Calculated properties

RbH3O2 in Cc, Se substituting for O (3-fold site), 1 in 12 / hybrid DFT (HSE06) / cell parameter a: 4.430 Å / length of lattice vector b: 12.09 Å / unit cell dimension c: 6.003 Å / d_avg (doped site to nearest atom): 2.232 Å / ΔV_atom/V_atom: 12.62 %